DFT results

crystal  case  functional  remark  shortest I-Ga bond length between adsorbate and surface [Å]  shortest Si-O bond length between adsorbate and surface [Å]  largest change in d(I–Si) from the free to the adsorbed molecule [Å]  largest change in d(Si–H) from the free to the adsorbed molecule [Å]
SiH2I2 precursor or reactant on an unpassivated β-Ga2O3(010) surface  not dissociated, surface concentration 0.73E14 cm-2  r2SCAN+rVV10  partly dissociated, with a bond stretched by over 18%; the surface is metastable, as it has a lower form; at best metastable, as a reacted form is lower in r2SCAN+rVV10  2.59  1.65  0.541  -0.017